CsAgCu₂S₂ in C2/m
functional: HSE06 hybrid DFT
theoretical Eg (direct): 3.01 eV
theoretical electronic band gap Eg with SOC included: 2.64 eV

Mg₂CrV₃S₈ in R3̄m
functional: HSE06 hybrid DFT
theoretical Eg (direct): 1.91 eV

CsAuPSeS₂ in C2/m
functional: HSE06 hybrid DFT
theoretical Eg (direct): 2.38 eV
theoretical electronic band gap Eg with SOC included: 2.30 eV
theoretical minimum direct band gap with spin-orbit coupling: 2.30 eV

C₁₂H₂₂Co₅O₁₄ in P1̄
functional: HSE06 hybrid DFT
theoretical Eg (direct): 4.66 eV

CuGeTeO₆ in C2/c
functional: HSE06 hybrid DFT
theoretical Eg (direct): 3.87 eV
theoretical electronic band gap Eg with SOC included: 3.81 eV

Fr₂SeBr₄Cl₂ in I4/mmm
functional: HSE06 hybrid DFT
theoretical Eg (direct): 2.96 eV
theoretical electronic band gap Eg with SOC included: 2.56 eV
theoretical minimum direct band gap with spin-orbit coupling: 2.84 eV

TcI2F2 in Immm
functional: HSE06 hybrid DFT
theoretical Eg (direct): 1.70 eV

KDP-type ammonium dihydrogen arsenate
functional: HSE06 hybrid DFT
theoretical Eg (direct): 6.18 eV
theoretical electronic band gap Eg with SOC included: 6.18 eV

C₂₂H₁₆Cl₂N₆O₄ in P1̄
functional: HSE06 hybrid DFT
theoretical Eg (direct): 2.47 eV
theoretical electronic band gap Eg with SOC included: 2.33 eV

K₉BiP₄S₁₆ in P2₁2₁2
functional: HSE06 hybrid DFT
theoretical Eg (direct): 2.89 eV
theoretical electronic band gap Eg with SOC included: 2.30 eV
theoretical minimum direct band gap with spin-orbit coupling: 2.30 eV

Rb₂CdGeCl₆ in Fm3̄m
functional: HSE06 hybrid DFT
theoretical Eg (direct): 3.52 eV
theoretical electronic band gap Eg with SOC included: 2.62 eV

C₇H₁₃CoN₁₂ in P1̄
functional: HSE06 hybrid DFT
theoretical Eg (direct): 3.61 eV
theoretical electronic band gap Eg with SOC included: 3.60 eV